Formula  Case  Method  Remark  Bader charge of the reacting Sc atom at the transition state [e]  Bader charge of the reacting F atom at the transition state [e]  Bader charge of the reacting Al atom at the transition state [e]  Bader charge of the reacting Cl atom at the transition state [e]
fivefold-coordinated site on ScF3(100)  ligand transfer F* + AlCl(CH3)2 → Cl* + AlF(CH3)2, which hands Cl to a top Sc atom (originally bonded to 5 F; already with 2 Cl in place of as many F), 1.62 nm² cell  r2SCAN+rVV10  other bonds change too  2.21  -0.85  2.44  -0.74